| Compound | Symmetry | System | Theory | Shortest oxygen-copper distance [Å] |
|---|---|---|---|---|
| Cu | Fm3̄m | substitutional-interstitial Ag-O pair (Ag on the Cu site), separated by 2.26 Å, 4 host atoms adjacent to both, 5 Cu around O, 108-site supercell | r²SCAN | 1.87 |